r2SCAN+D3(BJ) predicts that CaPbTeO6 in P312 (remark: doubtful: it includes the strain energy of another functional's geometry) has a formation energy from the elements of -1.73 eV per atom.

r2SCAN meta-GGA predicts that UFe4C4 in #87 (remark: doubtful) has a formation energy from the elements of 0.07 eV per atom.

GGA-PBEsol gives ordered MgGeS<sub>1.5</sub>Se<sub>0.5</sub> in C2/m a formation energy from the elements of -0.83 eV per atom.

MACE-MPA-0+D3(BJ) (machine-learned potential) predicts that RbLiTeBr4Cl2 in C2 has a formation energy from the elements of -1.30 eV per atom.

GAM gives H<sub>2</sub>InCl<sub>5</sub> in P1 (remark: doubtful: it includes the strain energy of another functional's geometry) a formation energy from the elements of -0.79 eV per atom.

GGA-PBEsol predicts that Ag<sub>3</sub>Ti<sub>2</sub> in I4/mmm has a formation energy from the elements of 0.06 eV per atom.

SevenNet-l3i5 (machine-learned potential) gives SnSrN<sub>2</sub>O<sub>8</sub> in C2/m a formation energy from the elements of -0.85 eV per atom.

PET-OMat-S (machine-learned potential) predicts that Cd<sub>4</sub>Sn<sub>3</sub>SeTe<sub>6</sub> in C2/m has a formation energy from the elements of -0.31 eV per atom.

DFT-LDA gives Zr2Pb in I4/mcm (remark: doubtful: it includes the strain energy of another functional's geometry) a formation energy from the elements of -0.22 eV per atom.

GGA-PBEsol gives Sc<sub>4</sub>SrPbO<sub>8</sub> in P-31m a formation energy from the elements of -2.93 eV per atom.

DFT-LDA gives Mg3CdPbO6 in R3m (remark: doubtful: it includes the strain energy of another functional's geometry) a formation energy from the elements of -1.91 eV per atom.

HSE06 hybrid DFT predicts that Co<sub>7</sub>PdGe<sub>4</sub> in P-3m1 (remark: doubtful: it includes the strain energy of another functional's geometry) has a formation energy from the elements of 0.24 eV per atom.